According to r2SCAN, a nearest-neighbor O_i–O_i pair in zincblende Si0.5Ge0.5 (ordered alloy, lowest-energy configuration for each charge state) (remark: not checked against measurements) has a relaxation volume of the defect with charge 0 of 20.7 Å³, a (dE_f/dε_∥)_min over orientations, (001) biaxial strain, tension positive, q = 0 of -143 meV/%, a largest (most positive or least negative) strain derivative of the formation energy among defect orientations, (001) biaxial tension, q = 0 of -141 meV/%, a strain derivative of the defect formation energy for uniaxial stress along [110] (tensile strain positive), charge state 0, minimum over defect orientations of -131 meV/% and a strain sensitivity of the defect formation energy under [110] uniaxial tensile stress, signed maximum over orientations (q = 0) of -7 meV/%. At the LAK + Boltzmann transport with a constant mean free path level, MgZn2-type ScOs2 (r2SCAN-relaxed structure) (remark: the same calculation in r2SCAN missed its lab check; a component's sign depends on the scattering that is assumed; so anisotropic that a polycrystal's value can lie far from the mean) shows a low-field Hall coefficient R_0 for H ∥ a at T = 295 K of 1.06 ×10⁻¹⁰ m³/C, an ordinary part of the weak-field Hall coefficient at 295 K for H//c (R_H < 0 if electron-like) of 2.87 ×10⁻¹⁰ m³/C and a directionally averaged low-field Hall coefficient R_0 at T = 295 K of 1.66 ×10⁻¹⁰ m³/C. According to transition-state theory on r2SCAN+rVV10 (no better than guessing on published processes), the initial uptake of bis(ethylcyclopentadienyl)ruthenium after the inhibitor ethanol (100 Pa; a full layer wherever it stays) on bare Mo(110) vs. methylated amorphous SiO2 standing in for SiOCH, σ(Si-CH3) = 2.8 nm⁻², σ(OH) = 1.4 nm⁻² (gas-phase precursor at a pressure of 10 Pa) (remark: this method missed its lab check on sticking probabilities; first steps on ideal surfaces, not a film's selectivity; one patch of a glass that a learned potential made; the limits are for a further step that takes 1 s or no time; the slab may have a lower form; this approach missed its lab check on selectivity; uptake on Mo(110) is rough; uptake on SiOCH is rough) has a lower bound on log10 of the ratio of uptake rates, Mo(110) to SiOCH, at 150 °C of 8.3 and an upper bound for the uptake rate on Mo(110) relative to that on SiOCH, as log10, at 150 °C of 12.2. According to HISS, host In-O bond close to the interface of an amorphous HfO2 film on amorphous In2O3 (0.5 Å into the amorphous In2O3 from interface 1, total charge 0, reaction: among the atoms of In-O + H2, a step that breaks In-O, In-O, In-O, In-O, In-O, In-O and H-H and forms In-O, In-O, In-O, In-H, In-H, In-O, In-O, In-O and O-H) (remark: one path at one site in one model; a more direct path may be much lower; may include a change elsewhere in the stack; not checked against measurements) has a forward reaction barrier of 0.94 eV and an E_TS − E_FS of 1.88 eV. At the PBEsol on r2SCAN geometries level, substitutional Tl on the Si site at the (4,2) single Shockley stacking fault on the (0001) plane in carborundum (SiC) in P63mc (6H polytype, Zhdanov notation read towards the Si face, charge state -1) (remark: not checked against measurements) shows a dopant segregation energy at the site closest to the fault plane, taken from the side of the polar fault with the lower dopant energy, negative values meaning segregation is favored of 0.012 eV and a dopant segregation energy at the most favorable site near the fault, taken from the side of the polar fault with the lower dopant energy, negative values meaning segregation is favored of -0.044 eV. At the r2SCAN level, an O vacancy in an O-enriched stack of monoclinic HfO2(010) between W(110) electrodes, 5.6 extra O per nm² (in m-HfO2, 6.5 Å from the outermost atomic plane of the electrode at interface 1, coordinated by 3 Hf, 9.4×10¹³ cm⁻²) (remark: one site in one model; another charge is nearly as low) shows a formal charge state of the defect at the electrode's E_F of 1 e, a Bader electrons gained by the electrode from the defect of 0.40 and a shortest Hf-Hf distance across the vacancy of 3.41 Å. At the r2SCAN-D4//ωB97X-D3(BJ) level, the gas-phase dissociation ZnCpCl → ZnCl + Cp (remark: not checked against measurements) shows a bond cleavage energy at 0 K of 2.74 eV. At the r2SCAN level, near-interfacial V_O in an amorphous SiO2/InGaZnO4 bilayer, both layers amorphous (0.7 Å from interface 2 in a-InGaZnO4, coordinated by 1 In, 1 Si and 1 Zn) (remark: one site in one model; one charge is only metastable; a lower structure may be missing; the same calculation in HSE06 missed its lab check) shows a (+2/+1) charge transition level above the VBM of amorphous InGaZnO4 of 3.74 eV. According to harmonic transition-state theory on RPBE//rev-vdW-DF2, the transfer of a 1,3-cyclohexadiene ligand from adsorbed Ru(C6H6)(chd) to the Ru(0001) surface to leave adsorbed Ru(C6H6) (chd: 1,3-cyclohexadiene) (remark: the path may rise further; only an estimate, as no saddle converged; the reactant is unbound in this method, so this means little) has a log10(k_f/s⁻¹) at 200 °C of -3.7, a log10(k_f/s⁻¹) at 300 °C of -0.8 and a log10(k_f/s⁻¹) at 400 °C of 1.3. According to PBEsol at r2SCAN's lattice, a nearest-neighbor Bi_Si–H_i pair in elemental silicon (Si) (charge state 0, C_3v symmetry) has a length of the H–Si bond at the defect center in a supercell of 64 lattice sites with single-k-point sampling of 1.573 Å. According to transition-state theory on optB88-vdW//r2SCAN+rVV10, the reaction Hf(OtBu)4 → C16H35HfO4* + H* (by C-H scission; Hf(OtBu)4 = tetrakis(tert-butoxo)hafnium) at a full inhibitor layer of bis(dimethylamino)dimethylsilane (bound by SiMe2(NMe2)2 → SiC4H12N* + C2H6N*; 1.3 per nm²) on clean W(110) (at a gas pressure of 10 Pa, in a 1.48 nm² simulation cell) (remark: not checked against measurements; the inhibitors move aside, over an unknown barrier; with estimated vibrations) has an E_a(from adsorbed state, 250 °C) in the Arrhenius rate law of 1.45 eV, a log k (base 10, k in s⁻¹) for the surface reaction from the adsorbed state at 250 °C of -4.3, a decadic logarithm of the reverse reaction rate constant, k in s⁻¹, at 250 °C of 7.0 and a log10 of the probability of reaction per gas-surface collision at 250 °C of -14.9. According to CCSD(T)//ωB97X-D3(BJ), the gas-phase dissociation HfF2(NH2) → HfF2 + NH2 (remark: not checked against measurements; the spin-orbit correction may lower a closed shell slightly too much) has a bond cleavage energy at 0 K of 4.24 eV. At the transition-state theory on rev-vdW-DF2//r2SCAN+rVV10 level, tricarbonyl(trimethylenemethane)ruthenium adsorbed on bare NiSi(010) slab cut from the Pnma cell with b as its shortest edge (surface cell area 1.13 nm²) (remark: not checked against measurements; a lower, reacted state exists; the adsorbed molecule has a nearly broken bond; the slab has a lower form) shows an Arrhenius activation energy of molecular desorption at 250 °C of 1.52 eV, a log10 of the first-order rate constant for molecular desorption in s⁻¹ at 150 °C of 1.4, a log10 of the first-order rate constant for molecular desorption in s⁻¹ at 250 °C of 4.9, a log10 of the first-order rate constant for molecular desorption in s⁻¹ at 350 °C of 7.2 and a log10 of the first-order rate constant for molecular desorption in s⁻¹ at 450 °C of 8.9. According to r2SCAN, an O atom (bonded to 2 In, 1 Ga and 1 Zn; 2.89 Å from the defect) at an O vacancy holding one H (charge -1; as H on metal; the missing O was bonded to 1 In and 2 Ga; nearest metals Ga at 1.8 Å, In at 2.1 Å, Ga at 2.7 Å, In at 3.2 Å and Zn at 3.3 Å) in amorphous 2:1:1 indium-gallium-zinc oxide (remark: not checked against measurements; a learned potential made the glass; it may ionize in a larger cell; metals trap two of the electrons, and in HSE06 such forms are almost never as stable as charge +1; includes a lasting rearrangement of the glass; without the cell's charged background, about 0.2 eV higher per unit of positive charge; with the core hole its sign may differ) has an initial-state chemical shift of the O 1s binding energy from its mean in the defect-free film of 0.54 eV and an O 1s binding energy shift in the initial-state approximation, relative to the same atom without the defect of 0.17 eV. According to a collision-limit estimate on ωB97M-V//PBE0-D3(BJ), the gas-phase reaction GaF3(NHMe2) → GaF3 + HNMe2 (remark: not checked against measurements) has an upper-limit estimate of log10(k_∞ / s⁻¹) at T = 200 °C of -1.3, an upper-limit estimate of log10(k_∞ / s⁻¹) at T = 300 °C of 2.1 and an upper-limit estimate of log10(k_∞ / s⁻¹) at T = 400 °C of 4.4. At the PBEsol ΔSCF on r2SCAN+rVV10 geometries level, a surface Zr atom (bonded to 6 O, and to O of the adsorbate; 1.6 Å below the adsorbate-free surface's top heavy atom; one of 2 alike) beside the adsorbed product of the step O-H* + MoO2Cl2 → O-MoO2Cl* + HCl on hydroxylated monoclinic ZrO2(-111), with 4.5 bridging OH per nm² (coverage 0.75 per nm²) (remark: its lab check passed, but had no case like this; the product may have lower forms; less sure for a transition metal in a compound) shows a zirconium 3d5/2 core-electron binding energy shift (ΔCEBE) from the same level in the substrate of 0.05 eV. According to PBEsol, magnesium-doped ZrO2, monoclinic P21/c polymorph, 6.25% cation-site substitution, 3.12% of O sites vacant as compensation (zero stress, one Zr30Mg2O62 special quasirandom structure (SQS)) has a tr(ε^S)/3 (static, relative) of 19.6, a smallest principal value of ε_r^S (static) of 16.9, an intermediate principal value of the clamped static dielectric tensor of 20.4 and a greatest principal value of the static relative permittivity tensor at zero strain change of 21.5. At the r2SCAN with half a core hole level, an O atom (neighbours Zn at 1.98 Å (which has 4 O), Zn at 2.04 Å (4 O), Zn at 2.15 Å (5 O), In at 2.29 Å (5 O), Zn at 2.29 Å (5 O)) in indium zinc oxide (amorphous, 1 In per 3 Zn) (defect-free, melt-quenched sample 2, broadened by 1 eV, energy scale aligned to the experimental peak of ZnO) (remark: not checked against measurements; a learned potential made the glass) shows an oxygen K-edge photoabsorption cross section at peak 1 of 2 of 1.14 Mb and an O K-edge absorption cross section at the 2nd of 2 peaks of 0.44 Mb. According to r2SCAN+rVV10//rev-vdW-DF2, the surface reaction HI(ads) → H(ads) + I(ads) on Cu(111) (remark: not checked against measurements) has a ΔE_rxn (species adsorbed separately) of -1.93 eV. According to r2SCAN+rVV10, the ligand transfer F* + HI → I* + HF, which hands I to a top In atom (originally bonded to 3 O and 3 F) on fluorinated (111)-oriented slab of bixbyite In2O3 with 3.4 × 10¹⁴ fluorine atoms per cm² (1.78 nm² supercell) (remark: this method missed its lab check on barriers) has an E(TS) − E(adsorbed state) of 0.56 eV, an energy of the transition state relative to the isolated reactants of 0.24 eV, a reverse activation barrier relative to the adsorbed products of 1.99 eV and an overall activation energy with desorption included, taken as the largest climb from any state to a later one of 1.12 eV. According to r2SCAN, Pca21 Al:HfO2 (6.25% Al on the cation sublattice, 1.56% compensating V_O on the O sublattice, dopants filling adjacent (001) cation planes in sequence) (fully relaxed Hf30Al2O63 supercell) (remark: not checked against measurements) has a bulk modulus (Voigt–Reuss–Hill average) of 193 GPa and a shear modulus G (VRH) of 100 GPa. According to LAK on r2SCAN geometries, an O atom (bonded to 4 In; 3.40 Å from the defect) at an O vacancy (charge 0; the missing O was bonded to 2 In and 1 Ga; nearest metals Ga at 1.8 Å, In at 2.1 Å, In at 2.6 Å, In at 3.1 Å and In at 3.2 Å) in amorphous 10:1:1 indium-gallium-zinc oxide (remark: such values missed their lab check; a learned potential made the glass; it may ionize in a larger cell) has a nuclear quadrupole coupling constant C_Q of ¹⁷O of 2.95 MHz. According to optB86b-vdW on r2SCAN geometries, Co migration by the vacancy mechanism in Ti5Si3 in P63/mcm (on Ti's site, paired with a vacancy of Ti) (remark: not checked against measurements; activation energies built on it missed their lab check) has an E_m along [001] of 2.52 eV, an upper bound on the 3D migration barrier of 3.33 eV and a highest transition-state energy among the impurity hops, referenced to the ground-state impurity–vacancy complex of 2.29 eV. At the r2SCAN+rVV10 level, a free-standing (101) film of 5 cation layers cut from tetragonal (P42/nmc) Hf0.5Zr0.5O2 (indexed on a 3.6 × 3.6 × 5.2 Å cell, Hf and Zr in alternate planes, with 2 × (O replaced by 2 F) on each face per 45 Å² cell) (remark: not checked against measurements) shows an effective coordination number CN_eff for cation plane 1, starting from the termination with the higher vacuum level of 5.4, an effective coordination number CN_eff for cation plane 2, starting from the termination with the higher vacuum level of 6.2, an effective coordination number CN_eff for cation plane 3, starting from the termination with the higher vacuum level of 6.4, an effective coordination number CN_eff for cation plane 4, starting from the termination with the higher vacuum level of 6.3 and an effective coordination number CN_eff for cation plane 5, starting from the termination with the higher vacuum level of 5.4. According to ωB97X-D3(BJ), gaseous Ca(allyl)2⁺ (doublet, cation of: bis(allyl)calcium) has a zero point energy (ZPE) of 3.723 eV. At the harmonic transition-state theory on RPBE//rev-vdW-DF2 level, the reaction AlH2F* → AlH2* + F* on Al-terminated Al3Ta(110) shows a log10(k_f/s⁻¹) at 200 °C of 6.9, a log10(k_f/s⁻¹) at 300 °C of 7.9, a log10(k_f/s⁻¹) at 400 °C of 8.7, a log10 k_b (s⁻¹ per site, unit coverages) at 300 °C of 12.7 and a log10 of the reactive sticking probability at 300 °C of 0.0. According to ωB97M-V//r2SCAN+rVV10, the reaction O-SiH3* + H2O → O-SiH2(OH)* + H2 (co-reactant's ligand exchange; following O-H* + SiH3(NiPr2) → O-SiH3* + HNiPr2; the grafted Si is bonded to one O of the surface) on OH-terminated α-cristobalite SiO2(101), 4.9 single SiOH/nm² (1.63 nm² supercell) (remark: r2SCAN+rVV10 missed its lab check on barriers) has a barrier height referenced to the adsorbed state of 1.50 eV, an apparent activation energy (TS relative to the separated reactants) of 0.85 eV and an E_a,rev (from adsorbed products) of 2.20 eV. According to rev-vdW-DF2, the reaction CCH2CHC* + O* → CCHCHC* + OH* on Ir(111) has a d(C–H) at the transition state for the bond being cleaved of 1.42 Å, a TS H···O distance (bond formation) of 1.26 Å, a magnitude of the TS imaginary frequency with the slab atoms held fixed of 1569 cm^-1, a net QTAIM charge on the adsorbate in the transition state of -1.16 e and a zero-point vibrational energy correction to the forward reaction barrier of -0.18 eV. According to binary-encounter-Bethe (BEB) theory on Hartree-Fock orbitals with an ωB97M-V threshold, gaseous C5F12 (name: perfluoropentane) (remark: not checked against measurements; its ionization threshold is unsure) has a total electron-impact ionization cross section at 200 eV of 16.0 Å², a total electron-impact ionization cross section at 500 eV of 11.0 Å² and a total electron-impact ionization cross section at 1000 eV of 7.13 Å². According to r2SCAN+rVV10, the band of the rock of CH2 bonded to C and N (mixed with the rock of CH3 bonded to C; 3 modes per cell) at the reacting site after the step Hf(NEtMe)4 → Hf(NEtMe)3* + NEtMe* on clean β-Si3N4(0001) slab (1.5 nm² surface cell) (remark: the product may have lower forms) has a relative weight of the specified vibration in the band of 46 %. According to r2SCAN+rVV10, polar orthorhombic (Pca21) ZrO2 with Lu on 12.5% of the cation sites and compensating vacancies on 3.12% of the O sites (stress-free, one quasi-random Zr28Lu4O62 cell) has a crystal density of 6.425 g/cm3 and an effective frequency of the polar phonons of 264 cm^-1. At the r2SCAN+rVV10 level, tetragonal (P42/nmc) ZrO2 with La on 6.25% of the cation sites and W on 3.12% of the cation sites (stress-free, one quasi-random Zr29La2WO64 cell) shows a cell volume per cation of 34.33 Å³.